{"compound": "SiBrI₃(ads) → SiI₃(ads) + Br(ads) on Si-terminated Mo₃Si(110)", "method": "optB88-vdW//rev-vdW-DF2", "remark": "the same calculation in rev-vdW-DF2 missed its lab check; it probably has a faster way to split; no saddle was found on the path", "proposed-path barrier height above the adsorbed initial state [eV]": 0.42, "E_max(proposed path) − E(gas-phase reactant) [eV]": -2.07}
{"compound": "the reaction CHCHCHCHCH* → CHCHCH* + C2H2* on Si-terminated CoSi2(111)", "method": "rev-vdW-DF2", "remark": "not checked against measurements", "reaction energy with each species adsorbed separately [eV]": -0.11}
{"compound": "zirconium substituted on the hafnium site at the 180° domain wall on (010) in ferroelectric Pca2_1 HfO₂", "system": "sign-flipped tetragonal distortion, zero polar-layer shift, Pbca-like at the wall, q = 0, defect at x = 0, y = 0, z = 0 of the nonpolar parent cell, areal density 1/(53 Å²) on the wall", "method": "r2SCAN+rVV10", "remark": "not checked against measurements", "binding energy of the defect to the domain wall, positive for attraction [eV]": 0.001, "unsigned energy difference of the defect between the two domains [eV]": 0.000}
{"compound": "Si–N bond cleavage by aqueous H₂PO₄⁻ in the silicon nitride cluster model Si(NH₂)₃-NH₂", "system": "3 additional explicit waters, etchant concentration 1 mol/L, associative mechanism, alternative to the lowest-energy path located", "method": "r2SCAN-D4/SMD//B3LYP-D4", "remark": "this method missed its lab check; ωB97M-V's Si-N barriers are far below those from measured etch rates", "effective activation Gibbs energy at 25 °C (maximum rise above the lowest preceding minimum, reactants included) [kJ/mol]": 35.2}
{"compound": "diamond cubic elemental silicon", "system": "Tiᵢ defect, net charge: +1, number of unpaired electrons: 3", "method": "r2SCAN meta-GGA", "distance between Ti and its 4 nearest Si neighbours [angstrom]": 2.47, "longitudinal force constant ΦL(Ti–Si) for the 4 Si atoms nearest to Ti [eV/Å²]": 5.6, "5th to 10th shortest Ti–Si interatomic distance [angstrom]": 2.77, "k_stretch(Ti–Si) for the 5th–10th nearest Si [eV/Å²]": 2.5}
{"compound": "4H-carborundum", "system": "Hᵢ defect", "method": "r2SCAN with HSE06 band edges", "remark": "a lower state may be missing", "highest thermodynamically stable charge state [e]": 1, "lowest stable net charge [e]": -1}
{"compound": "a 4-atom Ag cluster on bare β-Si3N4(0001)", "system": "lowest heaped or upright form", "method": "r2SCAN+rVV10", "remark": "the surface is metastable, as it has a lower form", "shortest intracluster Ag–Ag distance [angstrom]": 2.72, "shortest distance to a surface N atom [angstrom]": 2.15, "net Bader charge of the cluster [e]": 0.52, "Hirshfeld net spin population N↑ − N↓ of the cluster [Bohr magnetons]": 0.6, "metal–support adhesion energy of the whole cluster, with the free cluster held in its adsorbed shape (positive if bound) [eV]": 6.47}
{"compound": "conversion of HCl + V(O)(OH)₂(OV(O)(OH)₂) to V(O)Cl(OH)₂ + V(O)(OH)₃ in water", "system": "non-ionized species at 1 mol·L⁻¹ in pure water, solvent not modeled explicitly", "method": "ωB97M-V/SMD//B3LYP-D4", "remark": "checked against only a few measurements", "G(products) − G(reactants) at 25 °C [kJ/mol]": -18.6, "Eel(products) − Eel(reactants) [kJ/mol]": -17.8}
{"compound": "reaction MoO2Br2(g) + 2 NH3(g) → Mo(s) + N2(g) + 2 HBr(g) + 2 H2O(g)", "method": "r2SCAN+rVV10//rev-vdW-DF2", "remark": "this method missed its lab check, putting depositions too far uphill", "reaction energy without zero-point or thermal corrections [eV]": 2.45, "ΔrG at 200 °C, pi = 1 bar for every gas [eV]": 0.94, "ΔrG at 300 °C, pi = 1 bar for every gas [eV]": 0.67, "ΔrG at 400 °C, pi = 1 bar for every gas [eV]": 0.41}
{"compound": "wz-Al₀.₆₇Sc₀.₃₃N with a cation-site Lu concentration of 8.33%", "system": "zero pressure, one Al₂₈Sc₁₆Lu₄N₄₈ SQS, single-domain state", "method": "GGA-PBEsol", "remark": "the same calculation in r2SCAN+rVV10 missed its lab check", "piezo coefficient d33 [pm/V]": 41.1, "piezo coefficient d31 [pm/V]": -14.8, "piezo coefficient d15 [pm/V]": -2.5, "thin-film piezoelectric coefficient d33,f along c, substrate-clamped [pm/V]": 17.25}
{"compound": "amorphous indium zinc oxide with an atomic In:Zn ratio of 1:1", "system": "O atom (neighbours Zn at 1.93 Å (which has 4 O), Zn at 1.94 Å (4 O), Zn at 1.97 Å (4 O)), non-defective cell, melt-quench realization 1, spectrum broadened by 1 eV, photon energies calibrated using the experimental ZnO peak", "method": "r2SCAN with half a core hole", "remark": "such values missed their lab check; a learned potential made the glass", "O K-edge onset energy (σ = 0.25 Mb) [eV]": 531.50, "centroid energy of the O K-edge absorption spectrum between 528 and 548 eV [eV]": 538.57, "O K-edge XANES peak energy (peak 1 of 3) [eV]": 533.9, "absorption peak position E_peak at the O K edge (peak 2 of 3) [eV]": 537.5, "O K-edge XANES peak position (peak 3 of 3) [eV]": 542.6}
{"compound": "gaseous Ag(MeCp)", "system": "name: (methylcyclopentadienyl)silver", "method": "ωB97X-D3(BJ)", "zero-point vibrational energy [eV]": 2.999}
{"compound": "a free-standing (001) film of 6 cation layers cut from polar orthorhombic (Pca21) HfO2", "system": "polar axis c, 1×2 cell, with 2 × (OH⁻ added on the positive face and H⁺ added on the negative face), doped with 1 Ba for Hf and 1 O vacancy per 52 Å² cell, dopants in the middle layers", "method": "LDA on r2SCAN+rVV10 geometries", "remark": "not checked against measurements; the doped film is only metastable; includes a lasting rearrangement of the host", "solution energy (taking up rock-salt BaO and giving off monoclinic HfO2) [eV per Ba]": 0.331}
{"compound": "Ru(0001) (clean surface)", "system": "Cl atom (in CH3AlCl; bonded to Al, and to Ru of the surface) of reacted AlMeCl2 (split into CH3AlCl (on Ru) and Cl (on Ru)), surface concentration Γ = 0.99 nm⁻²", "method": "PBEsol ΔSCF on r2SCAN+rVV10 geometries", "remark": "its lab check passed, but had no case like this; other products may be lower", "binding energy of the Cl 2p3/2 photoemission line (zero at the Fermi level, calibrated using one measured line) [eV]": 198.53}
{"compound": "CH₃NC(CH₂)NCH₃(ads) → CH₃NC(CH₂)NCH₂(ads) + H(ads) on Si-terminated NiSi₂(111)", "method": "rev-vdW-DF2", "remark": "this method missed its lab check; the barrier may be too low, as DFT didn't follow the whole path", "barrier height from the adsorbed reactant to the transition state [eV]": 1.15}
{"compound": "amorphous SiO₂ surface bearing 4.1 OH groups per nm²", "system": "reaction O-H* + Hf(OiPr)4 → O-Hf(OiPr)3* + iPrOH (Hf(OiPr)4 = tetraisopropoxohafnium) at a full inhibitor layer of bis(dimethylamino)dimethylsilane (bound by SiMe2(NMe2)2 + H* → SiC4H12N* + C2H7N; 2.1 per nm²), 1.45 nm² surface unit cell", "method": "r2SCAN+rVV10", "remark": "not checked against measurements; one patch of a glass that a learned potential made; the slab has a lower form", "energy of the adsorbed products relative to the separated reactants [eV]": -0.90}
{"compound": "gas-phase reaction TiCl3(SMe) → TiCl3 + SMe", "method": "a collision-limit estimate on ωB97M(2)//PBE0-D3(BJ)", "remark": "not checked against measurements", "upper-bound log10 k(p→∞) at 200 °C, with k in s⁻¹": -12.2, "upper-bound log10 k(p→∞) at 300 °C, with k in s⁻¹": -7.0, "upper-bound log10 k(p→∞) at 400 °C, with k in s⁻¹": -3.4}
{"compound": "Ir2 cluster adsorbed on clean TiN(100)", "system": "lowest in energy among the heaped or upright isomers", "method": "r2SCAN+rVV10", "shortest intracluster Ir–Ir distance [angstrom]": 2.29, "shortest distance to a surface N atom [angstrom]": 1.96, "net Bader charge of the cluster [e]": -0.86, "Hirshfeld net spin population N↑ − N↓ of the cluster [Bohr magnetons]": 1.5, "metal–support adhesion energy of the whole cluster, with the free cluster held in its adsorbed shape (positive if bound) [eV]": 5.16}
{"compound": "CH₂-bridged OSG (SiCOH) with CH₂ at 25% of the bridging sites (modeled as Si₃₂C₁₆O₄₈H₃₂)", "system": "one HCl molecule, at the minimum-energy site of one simulation cell, centre 2.56 Å from the closest atom of the guest-free glass, closest contact H···O = 1.74 Å", "method": "r2SCAN+rVV10", "remark": "not checked against measurements; the glass is a bond-switching model", "insertion energy (from the gas phase, negative when bound) [eV]": -0.48, "zero-point correction to the dissolution energy [eV]": 0.05}
{"compound": "gaseous OsO2⁺", "system": "doublet, cation of: osmium dioxide", "method": "ωB97X-D3(BJ)", "Hirshfeld charge q(Os) [e]": 1.12, "Hirshfeld charge on each O atom [e]": -0.06, "Hirshfeld Nα − Nβ for the Os atom": 0.80, "Hirshfeld spin population on each O atom": 0.10}
{"compound": "interstitial O₂ molecule in a-InGaO with In:Ga = 1:2", "system": "next to a void, where at charge 0 it settles as molecular O₂ in the triplet state, both O atoms lacking bonds to metal cations", "method": "HISS", "remark": "a learned potential made the glass; not checked against measurements, and a related check on crystals missed; one site in one model; includes a lasting rearrangement of the glass", "transition level (0/2−) below Ec [eV]": 0.81, "double acceptor level (−/2−) below Ec [eV]": 0.65}
{"compound": "gaseous Ti(allyl)Cl3", "method": "PBE0-D3(BJ)", "dipole moment μ [D]": 3.78, "E_HOMO [eV]": -7.38, "theoretical ΔE_HOMO-LUMO [eV]": 4.14, "ZPVE [kJ/mol]": 195.3, "standard entropy S° at 298 K [J/(mol K)]": 420, "harmonic wavenumber of the strongest infrared band [cm-1]": 494}
{"compound": "Ge(110) with a monolayer of H (one on each outermost Ge atom)", "system": "etch step (*Ge)(*GeH)2GeH + HCl(g) → (*Ge)(*GeH)2GeCl + H2(g) (HCl replacing H), 1.36 nm² supercell", "method": "HSE06-D3(BJ)//r2SCAN+rVV10", "remark": "not checked against measurements; a state may be no true minimum", "final-state energy relative to the separated reactants (products still adsorbed) [eV]": -0.72, "desorption energy of the gas-phase product [eV]": 0.04}
{"compound": "H-terminated Si₀.₅Ge₀.₅(001)-(2×1) apart from the reaction site, pseudomorphically strained to Si (−2.0%)", "system": "reaction SiH2Cl2(g) → SiH2Cl* + Cl* (dissociative adsorption) at the two atoms of one dimer (bare Ge and bare Ge), surface cell area 2.36 nm²", "method": "transition-state theory on HSE06-D3(BJ)//r2SCAN+rVV10", "remark": "r2SCAN+rVV10 missed its lab check on barriers; one random arrangement of the alloy", "log10 of the rate in s⁻¹ per unoccupied site for gas-phase reactant at 1 Torr crossing the barrier at 400 °C": 1.9, "log10 of the rate in s⁻¹ per unoccupied site for gas-phase reactant at 1 Torr crossing the barrier at 600 °C": 1.8, "log10 of the rate in s⁻¹ per unoccupied site for gas-phase reactant at 1 Torr crossing the barrier at 800 °C": 1.8, "log10 of the rate in s⁻¹ per unoccupied site for gas-phase reactant at 1 Torr crossing the barrier at 1000 °C": 1.9, "log10(k/s⁻¹) from the adsorbed state at 400 °C": 8.6, "log10(k/s⁻¹) from the adsorbed state at 600 °C": 9.4}